ThCo₃Ni₂ (space group No. 191) was studied in r²SCAN+rVV10, where its crystal density equals 10.52 g cm⁻³, its energy above the convex hull of competing phases equals 6 meV per atom, its atomization energy per atom equals 5.38 eV per atom and its DOS at the Fermi level equals 0.79 per eV per atom.
LiMnRe₃O₁₂ (space group No. 1) was studied in r²SCAN+U, where its crystal density equals 3.73 g cm⁻³.
KCaBr₃ (space group No. 63) was studied in r²SCAN+rVV10, where its crystal density equals 3.37 g cm⁻³, its energy above the convex hull of competing phases equals -19 meV per atom and its atomization energy per atom equals 3.71 eV per atom.
LuSc₃O₆ (space group No. 15) was studied in DFT-PBE, where its crystal density equals 5.04 g cm⁻³ and its atomization energy per atom equals 6.99 eV per atom.
Within DFT (r2SCAN), Rb₂U₂O₇ (space group No. 12) is found to have a crystal density of 6.13 g cm⁻³ and an atomization energy per atom of 5.96 eV per atom.
BaRh3In2 (space group P6/mmm) (no spin) was studied in DFT (r2SCAN), where its crystal density equals 8.89 g cm⁻³, its atomization energy per atom equals 4.32 eV per atom and its DOS at the Fermi level equals 0.53 per eV per atom.
SrSe₂O₅ (space group No. 2) was studied in r²SCAN+rVV10, where its crystal density equals 4.35 g cm⁻³, its energy above the convex hull of competing phases equals -24 meV per atom and its atomization energy per atom equals 4.33 eV per atom.
ThNiP (space group No. 187) was studied in DFT (r2SCAN), where its crystal density equals 9.69 g cm⁻³, its energy above the convex hull of competing phases equals 26 meV per atom, its atomization energy per atom equals 5.94 eV per atom and its DOS at the Fermi level equals 0.85 per eV per atom.